Crystal; Symmetry; Functional; Result
Bi3SbS3Te3; #6; HSE06+D3(BJ); calculated band gap E_g 0.6 eV
TaAlGe; #129; r²SCAN; ρ_0 × λ (∥ c) 28.77 10⁻¹⁶ Ω m²